First-principles data

crystal & symmetry & method & single-layer thickness (outermost atoms, center to center) [Å] & bulk interlayer spacing [Å] & shortest interlayer contact [Å] \\
\hline
Br$_2$S$_2$Y & P$\bar{1}$, no. 2 & r²SCAN+rVV10 & 3.61 & 6.42 & 3.45 \\